Calculated properties

[ωB97X-D3(BJ)] gas-phase protolysis Rh(hfac)(CO)2 + (CH3)2NNH2 → Rh(CH3N(CH3)NH)(CO)2 + Hhfac, Hhfac: hexafluoroacetylacetone (enol), hfac: hexafluoroacetylacetonate: Rh–O bond distance (reacting bond, first reactant) = 2.05 Å, Mayer bond index for the Rh-O bond that reacts in the first reactant = 0.74, Hirshfeld charge of Rh in the first reactant = 0.25 e, d(H–N) of the reacting bond in the second reactant = 1.01 Å, H–N Mayer bond order in the second reactant (reacting bond) = 0.99
[rev-vdW-DF2] one layer of GaTe, isostructural with monolayer GaSe, placed on one polar layer of α-In2Se3, 1×1 on 1×1 cells, the polar layer strained to fit, the polar layer's dipole away from GaSe-type GaTe, which lies on its sixfold side (remark: not checked against measurements; sensitive to the choice of valence shells): interlayer E_bind = 18.75 meV Å⁻², vertical distance between the nearest atomic planes of adjacent layers = 3.010 Å
[ωB97X-D3(BJ)] gaseous Hf(SiCl3)(NMe2)3⁺, doublet, rearranged, cation of: tris(dimethylamido)(trichlorosilyl)hafnium: energy of zero-point vibrations = 6.840 eV
[ωB97X-D3(BJ)] the reactant complex of the gas-phase protolysis InCl3 + CH3SH → In(CH3S)Cl2 + HCl, singlet: d(In–Cl) for the bond broken by the reaction = 2.33 Å, In–Cl Mayer BO (bond cleaved in the reaction) = 0.95, d(H–S) for the bond broken by the reaction = 1.34 Å, H–S Mayer BO (bond cleaved in the reaction) = 0.94, In-S bond distance (bond that forms during the reaction) = 2.61 Å, In-S Mayer bond order (bond formed by the reaction) = 0.48
[harmonic transition-state theory on rev-vdW-DF2] RhCl(CO)2* + H* → Rh(CO)2* + HCl* on Rh(211) (11.2 H/nm² precoverage), 1.07 nm² cell (remark: this method missed its lab check on clean surfaces' barriers; the barrier may be too low, as DFT didn't follow the whole path; DFT didn't follow the whole path; may be too fast, as any rise to the separated fragments isn't counted): log10 of the forward rate constant in site⁻¹ s⁻¹ at 200 °C and unit coverages = 0.1, log10 of the forward rate constant in site⁻¹ s⁻¹ at 300 °C and unit coverages = 2.7, log10 of the forward rate constant in site⁻¹ s⁻¹ at 400 °C and unit coverages = 4.5
[ωB97M-V/SMD//B3LYP-D4] HF-mediated Sc–O bond scission in the Sc2O3 model cluster Sc(OH)2(H2O)-OSc(OH)2(H2O) in water, 3 further explicit waters, etchant at 1 mol/L, a path on which the metal first binds the new group (remark: this method missed its lab check; includes the metal's uptake of water; the metal may hold too few waters; forms with a further bridge, which can be much lower, were left out): electronic energy change on forming the reactant complex from the isolated reactants = -182.8 kJ/mol, electronic energy of TS1 (Sc–F bond formation) relative to the isolated reactants = -162.8 kJ/mol, ΔEel of the intermediate vs. separated reactants (scissile bond intact, new non-aqua ligand on the metal) = -203.5 kJ/mol, electronic energy of the second transition state (Sc–O bond breaking) with respect to the isolated reactants = -163.5 kJ/mol
[r2SCAN] MoC [P-6m2, hexagonal], Zn dissolved, rich limits set by the pure elements or spontaneous vacancies, ignoring other compounds (remark: not checked against measurements): activation energy for interstitial diffusion at equilibrium under Mo-rich conditions, referenced to the most stable site = 4.55 eV, activation energy for interstitial diffusion at equilibrium under C-rich conditions, referenced to the most stable site = 4.98 eV
[G0W0@ωB97X-D3(BJ)//ωB97X-D3(BJ)] gaseous Ge(OH)(OiPr), name: hydroxo(isopropoxo)germanium: vertical ionization energy from occupied level 7 (counted from the HOMO, degenerate levels as one) = 13.5 eV, vertical ionization energy from occupied level 8 (counted from the HOMO, degenerate levels as one) = 14.0 eV, vertical ionization energy from occupied level 9 (counted from the HOMO, degenerate levels as one) = 14.3 eV, vertical ionization energy from occupied level 10 (counted from the HOMO, degenerate levels as one) = 15.0 eV, vertical ionization energy from occupied level 11 (counted from the HOMO, degenerate levels as one) = 15.6 eV, vertical ionization energy from occupied level 12 (counted from the HOMO, degenerate levels as one) = 16.8 eV
[PBE0-D3(BJ)/SMD//B3LYP-D4] Ge-Ge bond scission of the native-oxide-covered Ge model cluster Ge(OGeH3)2(GeH3)-GeH3 by HF2⁻ in water, 3 further explicit waters, etchant at 1 mol/L, direct path with no adduct (remark: this method missed its lab check; in ωB97M-V/SMD it lies below a neighboring minimum, so is no barrier from that side): Gibbs free energy change at 25 °C from the isolated reactants to the third transition state (transfer of hydrogen) = 114.7 kJ/mol
[r²SCAN on HSE06 geometries] hexagonal GaN, technetium-on-gallium substitution, charge +2, spin 1, about C3v symmetry, nucleus: N with 1 Tc at 1.92 Å and 3 Ga at 2.03 Å, 1.92 Å from the atom with the most spin (remark: in a test radical the isotropic part was over 25% off the all-electron value): isotropic hyperfine parameter A_iso of ¹⁴N = 1.94 MHz, dipolar hyperfine coupling T of ¹⁴N (A∥ = A_iso + 2T) = -1.61 MHz
[HISS] near-interfacial H_i defect in the SiO2-on-4H-SiC(1-100) structure, 1.7 Å into the amorphous SiO2 from interface 1, bonded to 1 O at charge +1, bonded to 1 O at charge -1 (remark: one site in one model; its rebonding leaves an atom further out short of a bond; involves a charge that breaks a bond of the interface's own; the H stays a proton, with its electrons on the stack's own atoms; the same calculation in HSE06 missed its lab check): +1/0 CTL referenced to the 4H-SiC VBM = 1.23 eV, 0/-1 CTL referenced to the 4H-SiC VBM = 2.43 eV
[HSE06 ΔSCF on r²SCAN geometries] In-Zn-O in the amorphous phase (In:Zn at. ratio 1:5), Zn atom (neighbours O at 1.98, 2.02, 2.04 and 2.25 Å; H at 1.85 Å; nearest metal In at 3.09 Å; 1.85 Å from the defect) at an O vacancy holding one H (charge -1; as H on metal; the missing O was bonded to 2 In and 1 Zn; nearest metals In at 1.7 Å, Zn at 1.8 Å, In at 2.6 Å, Zn at 2.8 Å and In at 3.0 Å) (remark: not checked against measurements; a learned potential made the glass; it may ionize in a larger cell; metals trap two of the electrons, and in HSE06 such forms are almost never as stable as charge +1; without the cell's charged background, about 0.2 eV higher per unit of positive charge): Zn 2p core-level shift (CLS) from the mean Zn binding energy in the pristine film = -0.33 eV
[RPBE + transition-state theory with a kT/h prefactor] O vacancy in the near-interface region of amorphous SiO2 on a single MoS2 layer, 3.2 Å into the amorphous SiO2 from interface 1, total charge 0, reaction: Si-Si + H2 → Si-H + H-Si (remark: one path at one site in one model; may include a change elsewhere in the stack; not checked against measurements): log10 of the ZPE-corrected forward rate constant in s⁻¹ at 125 °C = -17.9, log10 of the ZPE-corrected forward rate constant in s⁻¹ at 400 °C = -5.1, decadic logarithm of the ZPVE-corrected rate constant of the reverse reaction in s⁻¹ at 125 °C = -22.6, decadic logarithm of the ZPVE-corrected rate constant of the reverse reaction in s⁻¹ at 400 °C = -7.8
[PBEsol on HSE06 geometries] bixbyite In2O3, Co(In) center, charge -1, spin 3/2, on the In site with 6 O at a mean 2.19 Å, about C2 symmetry, nucleus: O with 3 In at 2.11 to 2.16 Å and 1 Co at 2.24 Å, 2.24 Å from the atom with the most spin, mean of 2 alike: a_iso(¹⁷O) = -8.35 MHz, uniaxial hyperfine constant b of the oxygen-17 nucleus (A∥ = a + 2b) = -3.60 MHz, e²qQ/h for ¹⁷O = 2.07 MHz, spin density integrated over the atom's Voronoi cell = 0.057 electrons
[PBEsol on r²SCAN geometries] TaB2 [P6/mmm, hexagonal], interstitial vanadium diffusion (remark: not checked against measurements): Em in the (001) plane = 2.03 eV, Em (3D) = 2.42 eV, solution energy at the highest saddle point, relative to bulk V = 9.88 eV, E_int − E_min, with E_int for the true interstitial and E_min for the lowest-energy form, on a host site = 1.54 eV, diffusion barrier between interstitial sites, excluding paths that rest on a host atom's site = 0.49 eV
[r²SCAN+rVV10//rev-vdW-DF2] reaction SiH2Cl2* → SiH2Cl* + Cl* on Co/Si-terminated CoSi(100) precovered with 1.9 (EtCp) per nm², 1.56 nm² cell (remark: the same calculation in rev-vdW-DF2 missed its lab check on clean surfaces' barriers; the barrier may be too high, as the path starts above the reactants' lowest state; the slab's lower magnetic state isn't used): reverse activation barrier from the separately adsorbed products = 0.87 eV, ETS relative to the gas-phase reactant = -1.23 eV
[transition-state theory on r²SCAN+rVV10 with PBEsol's prefactor] lone O ad-atom on Ir(110) (remark: this method missed its lab check on barriers; the program warned about an electronic state; the slab's magnetism may be an artefact): site-to-site jump frequency per path along the easiest direction at 25 °C = 0.090 s⁻¹, site-to-site jump frequency per path along the easiest direction at 100 °C = 67 s⁻¹, site-to-site jump frequency per path along the easiest direction at 250 °C = 120000 s⁻¹, site-to-site jump frequency per path along the easiest direction at 400 °C = 8.1e+06 s⁻¹
[r²SCAN+rVV10] substitutional defect P_Cl in an unsupported BiOCl sheet one monolayer thick (remark: a shallow level, mostly set by the cell's size; depends on the cell's size; one charge is never the lowest in HSE06 (negative U); such values missed their lab check): (2+/+) thermodynamic transition level above the valence band edge = 2.78 eV, (2+/+) thermodynamic transition level below the conduction band edge = 0.42 eV, CTL (+2/+1) w.r.t. vacuum = -4.93 eV
[RPBE//rev-vdW-DF2] cyclo[CH2CH2CH2CH2CH2CH2CH2CH2]* → cyclo[CH2CH2CH2CH2CH2CH2CH2CH]* + H* step on η2-CuAl(001) (Al/Cu termination, axes b < c < a) (remark: the reactant is unbound in this method, so this means little): forward barrier Ea,fwd, referenced to the adsorbed reactant = 1.60 eV
[r²SCAN+rVV10] (101)-oriented alpha-cristobalite SiO2 with a silanol number of 4.9 OH/nm2 (all single silanols), reaction O-ZrI3* + H2O → O-ZrI2(OH)* + HI (co-reactant's ligand exchange; following O-H* + ZrI4 → O-ZrI3* + HI; the grafted Zr is bonded to one O and one OH of the surface), 1.63 nm² cell: post-reaction bond distance R(Zr-O) of the newly formed bond = 1.99 Å, post-reaction bond distance R(H-O) of the newly formed bond = 0.98 Å
[RPBE ΔSCF on r²SCAN+rVV10 geometries] bare Al(111) slab, Si atom (bonded to H and 3 Cl, and to Al of the surface) of intact adsorbed SiHCl3, coverage 0.91 per nm² (remark: its lab check passed, but had no case like this; partly dissociated, with a bond stretched by over 18%; at best metastable, as a reacted form is lower): binding energy of the Si 2p3/2 photoemission line (zero at the Fermi level, calibrated using one measured line) = 100.89 eV
[optB88-vdW//rev-vdW-DF2] surface reaction HCHO_ads → HCO_ads + H_ads on Mo(110) with 6.2 × 10¹⁴ cm⁻² of preadsorbed Br, 1.12 nm² cell (remark: the same calculation in rev-vdW-DF2 missed its lab check on clean surfaces' barriers): forward barrier Ea,fwd, referenced to the adsorbed reactant = 0.36 eV, reverse activation barrier from the separately adsorbed products = 0.97 eV, transition-state destabilization relative to the clean surface, both energies referenced to the gas (positive = less stable) = 0.56 eV
[r²SCAN on r²SCAN+rVV10 geometries] anatase TiO2(001) hydroxylated to 4.7 terminal OH groups/nm², surface O atom (bonded to H and 2 Ti; 1.4 Å below the adsorbate-free surface's top heavy atom) beside intact adsorbed Hf(NMe2)4, coverage 0.78 per nm² (remark: the real surface's full reconstruction is left out; at best metastable, as a reacted form is lower): Bader charge on O in the ground state = -1.26 e, q_Bader(O) with the core hole (hole charge included) = -0.87 e
[LAK on r²SCAN+rVV10 geometries] 2H-phase MoSe2 (P63/mmc) with 4.17% Fe-for-Mo substitution (dopant concentration 6.7×10²⁰ cm⁻³), bulk layered crystal, periodic array of neutral dopants, at the undoped r2SCAN+rVV10 lattice, site symmetry mm2, no spin-orbit coupling (remark: not checked against measurements; another form is close in energy, and other methods may prefer it): computed ⟨E⟩ − Ev of the minority-spin impurity band in the bandgap = 0.90 eV, computed minority-spin in-gap impurity band minimum (energy above the VBM) = 0.75 eV, computed top of the minority-spin in-gap impurity band relative to the VBM = 0.98 eV, occupied fraction of the minority-spin impurity band in the gap = 0.0 %, fraction of the minority-spin in-gap impurity band localized on Fe = 44 %, total projected weight on Fe's neighbors of the in-gap impurity states in the minority spin channel = 6 %